First-principles data

## AlB2-type titanium diboride, -1.5% isotropic strain within the (0001) plane
DFT (r2SCAN) results
ρλ product along [001]: 25.96 10⁻¹⁶ Ω m²
strain energy per atom: 8.600 meV per atom
mean in-plane stress σ∥ (positive = tensile): -11.10 GPa